DFT results

Mg3ZnCd (space group Imm2), at 1.5 GPa; GGA-PBEsol; cell volume per atom: 20.0 A^3/atom
SrAgIn (space group Imm2, No. 44), (001) biaxial strain, ε_∥ = -2.25%, ε_⊥ = 0; DFT-LDA; N(E) within ~0.2 eV of E_F: 0.592 states/eV per atom
Nb₃WMo₄ (space group P4/mmm, No. 123); optB86b-vdW; N(E) within ~0.2 eV of E_F: 0.558 states/eV per atom
Hf2NbGe (space group P4/mmm); r2SCAN meta-GGA; ρ_calc: 11.47 g cm⁻³; average nearest-neighbor distance: 2.908 Å; lattice parameter a: 3.511 Å; cell parameter along the c axis: 6.139 Å; ⟨d_NN⟩ (Ge site, 14-fold coordination): 3.097 Å
L21 MnCo₂Al, biaxial ε_∥ = -1.2%, (111) plane; GGA-PBEsol; lowest ω_opt(Γ) (< 0 if imaginary): 249.2 cm⁻¹
LaSc2In3 (space group P4/mmm); SG4; N(E) within ~0.4 eV of E_F: 0.752 states/eV per atom
BaAu₂SiTe₃Se (space group P1, No. 1), +1.6% [100] uniaxial strain, lateral dimensions fixed; MVS; calculated E_g^dir: 1.059 eV
AlIn₂GaO₄F₄ (space group Cm, No. 8); HISS+SOC; CBM effective mass: 0.39 m₀